Calculated properties

Task: estimate the PET-MAD-S 1.6 (machine-learned potential) result for BiYCl6 [P4/mmm].
Answer: energy of mixing from BiCl3 and YCl3 in the Pm-3m structure 4.035 meV/atom

Task: estimate the DFT (PBE) result for Bi3YCl12 [Im-3m] (remark: doubtful: it includes the strain energy of another functional's geometry).
Answer: energy of mixing from BiCl3 and YCl3 in the Pm-3m structure 9.563 meV/atom